## ScMg3Zn4 (I4/mmm)
r²SCAN results
permittivity at 633 nm (ε1): -15
permittivity at 633 nm (ε2): 21

## Zr10Ga3Bi3 (P-62m)
r²SCAN results
permittivity at 633 nm (ε1): 4.1
permittivity at 633 nm (ε2): 21

## LaMgCuGa (F-43m)
r²SCAN results
permittivity at 633 nm (ε1): -8.2
permittivity at 633 nm (ε2): 22

## Y2PtZn3 (Pmm2)
r²SCAN results
permittivity at 633 nm (ε1): -12
permittivity at 633 nm (ε2): 14

## Y5AgSi2 (I4/mcm)
r²SCAN results
permittivity at 633 nm (ε1): -3.1
permittivity at 633 nm (ε2): 11

## Y5RhPd2 (Pbam)
r²SCAN results
permittivity at 633 nm (ε1): -5.6
permittivity at 633 nm (ε2): 15

## Hf2ZrC3 (Pnma)
r²SCAN results
permittivity at 633 nm (ε1): 3.3
permittivity at 633 nm (ε2): 15

## elemental antimony (Sb) (I41/amd)
r2SCAN+rVV10 results
permittivity at 633 nm (ε1): -32
permittivity at 633 nm (ε2): 13

## CaPdAl3 (I4mm)
r²SCAN results
permittivity at 633 nm (ε1): -13
permittivity at 633 nm (ε2): 16

## In2SbAs (P-4m2)
r2SCAN+rVV10 results
permittivity at 633 nm (ε1): 13
permittivity at 633 nm (ε2): 11

## Ba2SrTe2 (P4/mbm)
r2SCAN+rVV10 results
permittivity at 633 nm (ε1): 3.0
permittivity at 633 nm (ε2): 4.9

## Y2Pt4CuSi3 (P-4m2)
r²SCAN results
permittivity at 633 nm (ε1): -1.2
permittivity at 633 nm (ε2): 15

## Mg2Rh4AlSn (P4/mmm)
r²SCAN results
permittivity at 633 nm (ε1): -0.72
permittivity at 633 nm (ε2): 19

## La2Au2Al3 (C2/m)
r²SCAN results
permittivity at 633 nm (ε1): -5.9
permittivity at 633 nm (ε2): 20

## LaNiCuSn2 (P4/nmm)
r²SCAN results
permittivity at 633 nm (ε1): 1.2
permittivity at 633 nm (ε2): 13

## Cu4SnGe (Cmcm)
r²SCAN results
permittivity at 633 nm (ε1): -17
permittivity at 633 nm (ε2): 15

## Sr2Y2Ge2O (I4/mmm)
r²SCAN results
permittivity at 633 nm (ε1): 5.6
permittivity at 633 nm (ε2): 12

## ScIrPdSn (F-43m)
r²SCAN results
permittivity at 633 nm (ε1): 5.9
permittivity at 633 nm (ε2): 11

## LaZrGe (I4/mmm)
r²SCAN results
permittivity at 633 nm (ε1): 2.7
permittivity at 633 nm (ε2): 17

## Y2Cu3InGa4 (P-4m2)
r²SCAN results
permittivity at 633 nm (ε1): 0.91
permittivity at 633 nm (ε2): 17

## AgAu2In2 (Pmmn)
r²SCAN results
permittivity at 633 nm (ε1): -12
permittivity at 633 nm (ε2): 11

## Rh2Pt (Pnma)
r²SCAN results
permittivity at 633 nm (ε1): -35
permittivity at 633 nm (ε2): 29

## ZrTaAs (Pnma)
r²SCAN results
permittivity at 633 nm (ε1): 3.8
permittivity at 633 nm (ε2): 23

## BaIrAs2 (Cmcm)
r²SCAN results
permittivity at 633 nm (ε1): 1.5
permittivity at 633 nm (ε2): 14

## Cs2Na(CO3)2 (R-3m)
r²SCAN results
permittivity at 633 nm (ε1): 1.2
permittivity at 633 nm (ε2): 0.83

## Ca2PtSi3 (Fmmm)
r²SCAN results
permittivity at 633 nm (ε1): 7.2
permittivity at 633 nm (ε2): 11

## Sc3IrGa2 (P4/mmm)
r²SCAN results
permittivity at 633 nm (ε1): -0.52
permittivity at 633 nm (ε2): 25

## Pt7Zn3 (C2/m)
r²SCAN results
permittivity at 633 nm (ε1): -5.3
permittivity at 633 nm (ε2): 28

## Sr5In4Sn (P4/mmm)
r²SCAN results
permittivity at 633 nm (ε1): -8.8
permittivity at 633 nm (ε2): 8.8

## La2C2Te (C2/c)
r²SCAN results
permittivity at 633 nm (ε1): 3.0
permittivity at 633 nm (ε2): 8.8

## TiWSi (Pnma)
r²SCAN results
permittivity at 633 nm (ε1): 6.2
permittivity at 633 nm (ε2): 24

## MgCuIn (Pnma)
r²SCAN results
permittivity at 633 nm (ε1): -13
permittivity at 633 nm (ε2): 10